DFT results

- Cu₄Au₃Si [P4/mmm]: PET-OMat-S (machine-learned potential) lowest zone-centre optic mode frequency (negative when imaginary) 34.27 cm⁻¹
- Au₂Ge₃ [P6₃/mmc]: PET-OMAD-S (machine-learned potential) lowest zone-centre optic mode frequency (negative when imaginary) 11.21 cm⁻¹
- SnNiCu₂ [P4/mmm]: DFT (PBEsol) lowest zone-centre optic mode frequency (negative when imaginary) 123.4 cm⁻¹
- MnCaAsH [P4/nmm]: PET-OMat-S (machine-learned potential) lowest zone-centre optic mode frequency (negative when imaginary) 116.2 cm⁻¹
- RuW3Ni2Ag2Al8 [Fmmm]: DFT (PBEsol) lowest zone-centre optic mode frequency (negative when imaginary) 72.07 cm⁻¹
- SnCoIrSc [F4̄3m]: DFT (PBEsol) lowest zone-centre optic mode frequency (negative when imaginary) 147.9 cm⁻¹
- Zn₅Hg₂S₅Se₂ [R3m]: Stillinger-Weber (force field) lowest zone-centre optic mode frequency (negative when imaginary) 28.78 cm⁻¹
- PdAgCo₄ [P4/mmm]: EAM (force field) lowest zone-centre optic mode frequency (negative when imaginary) 79.35 cm⁻¹
- CaBaSbH [P6₃mc]: DFT (PBEsol) lowest zone-centre optic mode frequency (negative when imaginary) 44.98 cm⁻¹
- Cd₅SSeTe₃ [Cm]: PET-OMat-S (machine-learned potential) lowest zone-centre optic mode frequency (negative when imaginary) 29.69 cm⁻¹
- Al₄NPAs₂ [P3m1]: GFN1-xTB (tight binding) lowest zone-centre optic mode frequency (negative when imaginary) 33.93 cm⁻¹
- PbIn₆Sr₂ [P3̄m1]: DFT (PBEsol) lowest zone-centre optic mode frequency (negative when imaginary) 31.49 cm⁻¹
- Rh₁₀WV [Imm2]: SevenNet-0 (machine-learned potential) lowest zone-centre optic mode frequency (negative when imaginary) 85.36 cm⁻¹
- FeCu [P4/mmm]: DFT (PBEsol) lowest zone-centre optic mode frequency (negative when imaginary) 191.1 cm⁻¹
- Al₃B₅N₅As₃ [P3m1]: PET-OMAD-S (machine-learned potential) lowest zone-centre optic mode frequency (negative when imaginary) 30.64 cm⁻¹
- In₃Al₅Cu₄Ru₂ [C2]: PET-OMat-S (machine-learned potential) lowest zone-centre optic mode frequency (negative when imaginary) 28.20 cm⁻¹
- Mo₃Hf₄ [R3̄m]: DFT (PBEsol) lowest zone-centre optic mode frequency (negative when imaginary) 63.43 cm⁻¹
- NiCo₂SrF₈ [P2/m]: MACE-MPA-0 (machine-learned potential) (remark: not the ground state; doubtful) lowest zone-centre optic mode frequency (negative when imaginary) 55.91 cm⁻¹
- HgCo₅ [Cmmm]: MACE-MPA-0 (machine-learned potential) lowest zone-centre optic mode frequency (negative when imaginary) 54.17 cm⁻¹
- GeBi2S2Te2 [Imm2]: PET-OMAD-S (machine-learned potential) lowest zone-centre optic mode frequency (negative when imaginary) -117.4 cm⁻¹
- MnPt5Zn4 [P4/mmm]: MACE-MPA-0 (machine-learned potential) lowest zone-centre optic mode frequency (negative when imaginary) 40.97 cm⁻¹
- In6GaSb7 [R3]: DFT (r2SCAN) lowest zone-centre optic mode frequency (negative when imaginary) 47.19 cm⁻¹
- Hg₄Rh₃Ru₃Cr₂ [Pmmm]: MACE-MPA-0 (machine-learned potential) lowest zone-centre optic mode frequency (negative when imaginary) -39.18 cm⁻¹
- plutonium antimonide [P4/mmm]: DFT (PBEsol) lowest zone-centre optic mode frequency (negative when imaginary) 99.03 cm⁻¹